DFT results

formula	space group	system	theory	result
CdZnHg2Te4	P-42m	+3% uniaxial strain along [001]	Stillinger-Weber (force field)	E_strained − E_unstrained 3.283 meV/atom; σ (uniaxial, tension positive) 1.101 GPa
Li2TaNbO6	R-3	-4.5% biaxial strain parallel to (0001), zero out-of-plane strain	MACE-MPA-0 (machine-learned potential)	E_strained − E_unstrained 49.74 meV/atom; avg. in-plane stress (+ = tension) -17.79 GPa
Nb3MoO8	Cmmm	-1% biaxial strain in the (100) plane	SevenNet-0 (machine-learned potential)	E_strained − E_unstrained 3.158 meV/atom; avg. in-plane stress (+ = tension) -4.176 GPa
Mg2CeLa	Fm-3m	(001) in-plane biaxial strain of +1%	PET-OMat-S (machine-learned potential)	E_strained − E_unstrained 0.451 meV/atom; avg. in-plane stress (+ = tension) 0.248 GPa
MgHf2O5	Cmcm	-0.8% uniaxial strain along [010]	r²SCAN	E_strained − E_unstrained 0.546 meV/atom; σ (uniaxial, tension positive) -1.760 GPa
FeMnNi	Fmm2	[100] axis strained by +2%, remaining dimensions unchanged	PET-OMat-S (machine-learned potential)	E_strained − E_unstrained 1.919 meV/atom; σ (uniaxial, tension positive) 2.690 GPa
InAl2Sb3	P3m1	+1% uniaxial deformation along [1-100]	PET-OMAD-S (machine-learned potential)	E_strained − E_unstrained 0.683 meV/atom; σ (uniaxial, tension positive) 0.676 GPa
8H-silicon carbide	-	(0001) in-plane biaxial strain of -0.75%	CHGNet 0.3.0 (machine-learned potential)	E_strained − E_unstrained 1.070 meV/atom; avg. in-plane stress (+ = tension) -2.211 GPa